{"compound": "bixbyite In2O3", "space_group": "Ia-3, no. 206", "system": "(F_{i} + F_{O}) complex, charge 0, atom: In with 5 O at 2.14 to 2.25 Å and 2 F at 2.17 to 2.20 Å, 2.2 Å from the defect", "method": "r²SCAN ΔSCF", "remark": "such values missed their lab check, which had only other elements", "In 3d XPS chemical shift vs. the equivalent site in the defect-free crystal [eV]": 0.14, "In 3d core-level binding energy shift relative to the average over In sites in the perfect crystal [eV]": 0.15, "In 3d initial-state CLS vs. the equivalent site in defect-free bulk [eV]": 0.04, "core-hole screening component of the indium 3d XPS chemical shift vs. the same crystallographic site in the defect-free crystal [eV]": 0.10}
{"compound": "a-InGaZnO4 (cooling rate 3 K/ps)", "system": "In atom (with a share of the trapped electrons; neighbours O at 2.11, 2.26, 2.28 and 2.52 Å; nearest metal Ga at 2.64 Å; 2.87 Å from the defect) at interstitial H (charge -1; as a hydroxyl; nearest metals Ga at 2.4 Å, Ga at 2.4 Å, In at 2.6 Å, In at 2.7 Å and In at 2.9 Å)", "method": "LAK ΔSCF on r²SCAN geometries", "remark": "not checked against measurements; a learned potential made the glass; metals trap two of the electrons, and in HSE06 such forms are almost never as stable as charge +1; without the cell's charged background, about 0.2 eV higher per unit of positive charge", "In 3d chemical shift in binding energy, referenced to the average of all In sites in the defect-free film [eV]": -0.33}